DFT results

compound, space group, case, method, remark, result
tetragonal RhNb2 (101), I4/mcm, 4.0 Å film, vdW-DF-C09, doubtful: it includes the strain energy of another functional's geometry, E_surf 2.77 J m-2
tetragonal InZnAgTi, P4mm, "tin-for-indium substitution (SnIn), 1 in 8", WC, doubtful: it includes the strain energy of another functional's geometry, energy of substitution 0.02 eV
Cd2Zn3S2Se3, Cm, -, HSE06 hybrid DFT, -, theoretical energy gap 1.82 eV
rhombohedral Ni3Co3Fe (11-20), R3m, 3.7 Å film, PBEsol+DMFT, -, largest screened d-shell local moment in the paramagnetic phase 2.669 μ_B; largest unscreened (instantaneous) d-shell local moment 2.854 μ_B
Au, Fm-3m, "Ru substituting for Au, 1 in 27", DFT-LDA, -, mean density of states in a window of roughly ±0.4 eV centred on EF 0.451 states/eV per atom
InAlSb2, R3m, "Si substituting for Al (site 2 of 2), 1 in 8", rVV10, -, theoretical energy of the lowest unoccupied state relative to the highest occupied state 0.000 eV
trigonal Ti2ZrHf2S10, P-3m1, "neutral fluorine interstitial defect (F_i), 45-atom cell, from the pure elements", r²SCAN+D3(BJ), -, formation energy -1.05 eV
tetragonal Sn3GeTe4, P4/mmm, -, DFT (PBEsol), -, mean atomic volume 29.6 Å³/atom
monoclinic MoHfO5, C2/c, -, r²SCAN+D3(BJ), doubtful, orientationally averaged effective hole mass (harmonic average) 0.634 m0
tetragonal ZnTi (101), P4/mmm, 18.0 Å film, r2SCAN meta-GGA, -, mean nearest-neighbor separation 2.736 Å; slab thickness between the outermost nuclei 15.83 Å; shortest nearest-neighbor distance 2.726 Å
tetragonal Co4LaCaP4, P4/mmm, "neutral boron interstitial defect (B_i), 40-atom cell, from the pure elements", HSE06 hybrid DFT, doubtful: it includes the strain energy of another functional's geometry, formation energy 0.88 eV
monoclinic Ti3S4Te2, C2/m, -, vdW-DF3-opt1, -, mean atomic volume 22.2 Å³/atom